Computed values

| crystal | system | functional | distance between Mn and its nearest neighbor S in the 0 charge state [Å] | Mn displacement from the ideal lattice site, charge state 0 [Å] |
|---|---|---|---|---|
| zinc-blende ZnS | Mn-on-Zn substitution | r2SCAN meta-GGA | 2.40 | 0.01 |